A 2D sheet of VNICl3 [P-1] (2 layers) was studied in LDA, where its EA equals 5.65 eV.
Within SevenNet-l3i5 (machine-learned potential), Ru2NiCu [P4/mmm] is found to have a stiffness matrix element C11 of 380.8 GPa, a stiffness matrix element C12 of 181.0 GPa, a stiffness matrix element C13 of 194.5 GPa, a stiffness matrix element C33 of 342.0 GPa and a stiffness matrix element C44 of 70.58 GPa.